r2SCAN+rVV10 predicts that a ScF3(110)/ZrS3(001) stack has an interfacial work of separation of 0.09 J/m^2, a shortest nearest-neighbor distance across the interface of 2.99 Å and an interfacial dipole of -0.11 eV.
r2SCAN+rVV10 with HSE06 band edges gives the KLuS2(10-14)/TeO3(01-12) heterointerface a valence-band edge of KLuS2 above that of TeO3 of 1.75 eV and a conduction-band edge of KLuS2 above that of TeO3 of 1.88 eV.
r2SCAN+rVV10 with HSE06 band edges predicts that the InS(010)/AgInSe2(110) heterointerface has a valence-band edge of InS above that of AgInSe2 of -0.13 eV and a conduction-band edge of InS above that of AgInSe2 of 0.87 eV.
r2SCAN+rVV10 gives P6/mmm YSi2(11-20) on P-3m1 La2O3(01-11) (remark: this method failed a lab check: work of separation) an interfacial work of separation of 1.32 J/m^2.
dielectric-dependent PBE0 predicts that a GaN channel with an amorphous Si0.8Zr0.2O2 dielectric (remark: a learned potential made the glass) has a calculated E_g,ins of 8.981 eV.
DFT (r2SCAN) gives WC on AlN(000-1) an interfacial energy of 4.23 J/m^2.
r2SCAN+rVV10 with HSE06 band edges predicts that the YP(100)/AuI(001) interface (remark: this method failed a lab check: a barrier's change between two metals on one substrate) has an E_c − E_F at the interface of 1.07 eV and an E_F − E_v at the interface of 1.03 eV.
r2SCAN+rVV10 with HSE06 band edges predicts that the 2D heterostructure SnS/BiI3 has a conduction-band edge of SnS above that of BiI3 of 1.633 eV.